With HSEsol, we obtain for luzonite-type AlAs₄Ga₃ (remark: doubtful: it includes the strain energy of another functional's geometry) a mixing energy relative to AlAs and GaAs in the F4̄3m structure of 2.313 meV atom⁻¹.
With HSEsol, we obtain for CuAu-ordered AlAs₂Ga [P4̄m2] (remark: doubtful: it includes the strain energy of another functional's geometry) a mixing energy relative to AlAs and GaAs in the F4̄3m structure of 3.078 meV atom⁻¹.